DFT results

When Br6 Cd1 Mn2 (P-31m) is calculated with r2SCAN+U+rVV10, the layer net moment is 10 μB per formula unit, the layer thickness between outermost nuclei is 3.07 Å, the layer strain when freed is 0.0 %, the layer spacing in the crystal is 6.26 Å and the shortest contact between layers is 3.85 Å.
We ran r2SCAN+rVV10 on Nb2 Se3 (P2_1/m) and found that its layer net moment is 0.38 μB per formula unit, its layer thickness between outermost nuclei is 3.60 Å, its layer spacing in the crystal is 6.50 Å and its shortest contact between layers is 3.61 Å.
We ran r2SCAN+rVV10 on F1 N1 Ni1 (P-3m1) and found that its layer net moment is 1 μB per formula unit, its layer thickness between outermost nuclei is 5.40 Å, its layer strain when freed is -0.3 %, its layer spacing in the crystal is 7.61 Å and its shortest contact between layers is 2.82 Å.
When Mn3 O12 Se4 (P-1) is calculated with r2SCAN+U+rVV10, the layer net moment is 13 μB per formula unit, the layer thickness between outermost nuclei is 5.93 Å, the layer spacing in the crystal is 6.73 Å and the shortest contact between layers is 2.65 Å.
We ran r2SCAN+U+rVV10 on Co1 Mn2 O6 (C2/m) and found that its layer net moment is 7 μB per formula unit, its layer thickness between outermost nuclei is 1.90 Å, its layer strain when freed is -0.2 %, its layer spacing in the crystal is 4.40 Å and its shortest contact between layers is 3.00 Å.
When O15 P5 V1 (P2_1/m) is calculated with r2SCAN+rVV10, the layer net moment is 2 μB per formula unit, the layer thickness between outermost nuclei is 11.40 Å, the layer strain when freed is 0.0 %, the layer spacing in the crystal is 8.38 Å and the shortest contact between layers is 2.84 Å.
We ran r2SCAN+U+rVV10 on Ge2MoF8 (P-1) and found that its layer net moment is 2 μB per formula unit, its layer thickness between outermost nuclei is 2.69 Å, its layer spacing in the crystal is 4.68 Å and its shortest contact between layers is 2.87 Å.
When CuC5O2N2H3Br (Pmc21) is calculated with r2SCAN+rVV10, the layer net moment is 1 μB per formula unit, the layer thickness between outermost nuclei is 7.80 Å, the layer spacing in the crystal is 6.40 Å and the shortest contact between layers is 2.77 Å.
We ran r2SCAN+rVV10 on Cr3 Mn1 Se8 (R-3m) and found that its layer net moment is 9.81 μB per formula unit, its layer thickness between outermost nuclei is 2.99 Å, its layer strain when freed is -1.6 %, its layer spacing in the crystal is 5.93 Å and its shortest contact between layers is 3.64 Å.
We ran r2SCAN+rVV10 on NbV2Se6 (C2/m) and found that its layer net moment is 3.02 μB per formula unit, its layer thickness between outermost nuclei is 3.17 Å, its layer strain when freed is 0.0 %, its layer spacing in the crystal is 6.33 Å and its shortest contact between layers is 3.68 Å.
We ran r2SCAN+rVV10 on FeOs2O8 (P-3) and found that its layer net moment is 2 μB per formula unit, its layer thickness between outermost nuclei is 7.08 Å, its layer strain when freed is -1.1 %, its layer spacing in the crystal is 6.99 Å and its shortest contact between layers is 2.97 Å.
When Nb7 S12 (C2/m) is calculated with r2SCAN+rVV10, the layer net moment is 0.77 μB per formula unit, the layer thickness between outermost nuclei is 9.40 Å, the layer strain when freed is 0.0 %, the layer spacing in the crystal is 12.42 Å and the shortest contact between layers is 3.58 Å.
When TaSeS (R3m) is calculated with r2SCAN+rVV10, the layer net moment is 0.71 μB per formula unit, the layer thickness between outermost nuclei is 3.21 Å, the layer strain when freed is 0.0 %, the layer spacing in the crystal is 6.34 Å and the shortest contact between layers is 3.69 Å.
When Br1 F2 Gd1 (R-3m) is calculated with r2SCAN+rVV10, the layer net moment is 7 μB per formula unit, the layer thickness between outermost nuclei is 7.33 Å, the layer strain when freed is 0.0 %, the layer spacing in the crystal is 10.46 Å and the shortest contact between layers is 3.89 Å.
We ran r2SCAN+rVV10 on Cl2 O1 Sc2 (C2/m) and found that its layer net moment is 0.00 μB per formula unit, its layer thickness between outermost nuclei is 6.02 Å, its layer strain when freed is 0.0 %, its layer spacing in the crystal is 8.93 Å and its shortest contact between layers is 3.63 Å.
When CuPS3 (R-3) is calculated with r2SCAN+rVV10, the layer net moment is 0.92 μB per formula unit, the layer thickness between outermost nuclei is 3.12 Å, the layer strain when freed is 0.0 %, the layer spacing in the crystal is 6.37 Å and the shortest contact between layers is 3.79 Å.
When Au1 Nb2 Te4 (P3m1) is calculated with r2SCAN+rVV10, the layer net moment is 0.50 μB per formula unit, the layer thickness between outermost nuclei is 11.40 Å, the layer strain when freed is 0.3 %, the layer spacing in the crystal is 14.77 Å and the shortest contact between layers is 3.98 Å.
We ran r2SCAN+rVV10 on Se6 Ti1 V2 (C2/m) and found that its layer net moment is 2.32 μB per formula unit, its layer thickness between outermost nuclei is 3.15 Å, its layer strain when freed is 0.0 %, its layer spacing in the crystal is 6.32 Å and its shortest contact between layers is 3.75 Å.
We ran r2SCAN+rVV10 on Sr2CaZn2Ge2 (R-3m) and found that its layer net moment is 1.88 μB per formula unit, its layer thickness between outermost nuclei is 8.41 Å, its layer strain when freed is 0.2 %, its layer spacing in the crystal is 12.23 Å and its shortest contact between layers is 4.47 Å.
We ran r2SCAN+rVV10 on MnIrTe4 (P2/m) and found that its layer net moment is 2.83 μB per formula unit, its layer thickness between outermost nuclei is 3.13 Å, its layer spacing in the crystal is 5.56 Å and its shortest contact between layers is 3.42 Å.
We ran r2SCAN+rVV10 on Cr1 In2 Te4 (P-3m1) and found that its layer net moment is 4 μB per formula unit, its layer thickness between outermost nuclei is 11.04 Å, its layer strain when freed is 0.0 %, its layer spacing in the crystal is 14.39 Å and its shortest contact between layers is 4.16 Å.
We ran r2SCAN+U+rVV10 on Co3 O8 Te1 (R-3m) and found that its layer net moment is 1 μB per formula unit, its layer thickness between outermost nuclei is 1.97 Å, its layer strain when freed is 0.0 %, its layer spacing in the crystal is 4.42 Å and its shortest contact between layers is 2.96 Å.
When Br6 Gd1 Rh1 (C2) is calculated with r2SCAN+rVV10, the layer net moment is 7 μB per formula unit, the layer thickness between outermost nuclei is 3.03 Å, the layer spacing in the crystal is 6.23 Å and the shortest contact between layers is 3.75 Å.
When NiMnSe4 (P2/m) is calculated with r2SCAN+rVV10, the layer net moment is 2.8 μB per formula unit, the layer thickness between outermost nuclei is 2.76 Å, the layer spacing in the crystal is 5.35 Å and the shortest contact between layers is 3.38 Å.